DFT results

Q: What does HSE06 give for a (100)-oriented BaAlSiF surface (P4/nmm) (thickness t = 12.6 Å) (remark: doubtful: it includes the strain energy of another functional's geometry)?
A: The surface energy γ is 0.7 J m⁻².

Q: What does r²SCAN give for a (100)-oriented MgMnBi2S4Br2 surface (C2/m) (thickness t = 12.5 Å) (remark: not the ground state)?
A: The surface energy γ is 0.4 J m⁻².

Q: What does r²SCAN give for a (101)-oriented Sc2S surface (P4/nmm) (thickness t = 10.1 Å)?
A: The surface energy γ is 1.4 J m⁻².

Task: estimate the r²SCAN+D3(BJ)-ATM+SOC result for a (110)-oriented Ta3VW4 surface (P4/mmm) (thickness t = 9.0 Å) (remark: doubtful: it includes the strain energy of another functional's geometry).
Answer: surface energy γ 3.3 J m⁻²

Task: estimate the optPBE-vdW result for the (100) surface of SrPdSi3 (I4mm) (6.4 Å film) (remark: doubtful: it includes the strain energy of another functional's geometry).
Answer: surface energy γ 0.9 J m⁻²

Q: What does r²SCAN give for the (010) surface of CsRbAu2 (Amm2) (12.3 Å film)?
A: The surface energy γ is 0.4 J m⁻².

Task: estimate the EAM (force field) result for a (110)-oriented Ag3Cu surface (P4/mmm) (thickness t = 6.0 Å).
Answer: surface energy γ 1.0 J m⁻²

Task: estimate the LDA result for a (110)-oriented MnAl4 surface (I4/m) (thickness t = 8.8 Å) (remark: doubtful: it includes the strain energy of another functional's geometry).
Answer: surface energy γ 1.6 J m⁻²

Task: estimate the PBEsol result for a (110)-oriented Mn2FeAl3 surface (P4/mmm) (thickness t = 4.0 Å).
Answer: surface energy γ 2.1 J m⁻²

Q: What does r²SCAN+D3(BJ)-ATM give for the (100) surface of RbNa2SbO4 (I-42m) (5.9 Å film)?
A: The surface energy γ is 0.6 J m⁻².

Task: estimate the r²SCAN+rVV10 result for a (110)-oriented RuIrO4 surface (I4_1md) (thickness t = 11.2 Å).
Answer: surface energy γ 2.4 J m⁻²

Q: What does PBEsol give for a (100)-oriented Bi2CuO4 surface (I4/mmm) (thickness t = 9.8 Å)?
A: The surface energy γ is 0.7 J m⁻².

Q: What does HSE12 give for a (100)-oriented Nb8Sn surface (I4/mmm) (thickness t = 9.8 Å) (remark: doubtful: it includes the strain energy of another functional's geometry)?
A: The surface energy γ is 2.8 J m⁻².

Experiment gives Ti (P63/mmc) a mean surface energy of 1.7 J/m².
Task: estimate the HISS result for a (10-11)-oriented alpha-Ti surface (thickness t = 6.6 Å) (remark: doubtful: it includes the strain energy of another functional's geometry).
Answer: surface energy γ 2.3 J m⁻²

Task: estimate the HSE06 result for a (100)-oriented FeIr2Rh surface (I4/mmm) (thickness t = 5.7 Å) (remark: doubtful: it includes the strain energy of another functional's geometry).
Answer: surface energy γ 2.9 J m⁻²

Task: estimate the PET-MAD-S 1.6 (machine-learned potential) result for the (001) surface of RuAsTe (P21/c) (8.8 Å film).
Answer: surface energy γ 1.1 J m⁻²

Task: estimate the r²SCAN+SOC result for a (11-20)-oriented Nb2WCN2 surface (P-6m2) (thickness t = 5.9 Å) (remark: doubtful: it includes the strain energy of another functional's geometry).
Answer: surface energy γ 2.9 J m⁻²

Task: estimate the r²SCAN result for a (100)-oriented CoAg3Cu2 surface (C2/m) (thickness t = 4.1 Å).
Answer: surface energy γ 1.3 J m⁻²

Q: What does MACE-MPA-0 (machine-learned potential) give for a (101)-oriented Ir4Cu surface (I4/m) (thickness t = 12.8 Å)?
A: The surface energy γ is 2.7 J m⁻².

Q: What does r²SCAN give for a (110)-oriented ordered RhIn0.2Al0.8 surface (P4/mmm) (thickness t = 8.4 Å)?
A: The surface energy γ is 2.0 J m⁻².

Q: What does MACE-MPA-0 (machine-learned potential) give for the (10-10) surface of WMoC (P-3m1) (10.5 Å film)?
A: The surface energy γ is 3.1 J m⁻².

Task: estimate the PBEsol result for a (010)-oriented FeRhS4 surface (P2_1/c) (thickness t = 8.2 Å).
Answer: surface energy γ 0.8 J m⁻²

Q: What does r²SCAN give for a (010)-oriented CsMgTlTe2 surface (C2/m) (thickness t = 4.7 Å) (remark: doubtful: it includes the strain energy of another functional's geometry)?
A: The surface energy γ is 0.2 J m⁻².

Q: What does HISS give for a (100)-oriented LaNiCuSi2 surface (I-4m2) (thickness t = 8.2 Å) (remark: doubtful: it includes the strain energy of another functional's geometry)?
A: The surface energy γ is 1.6 J m⁻².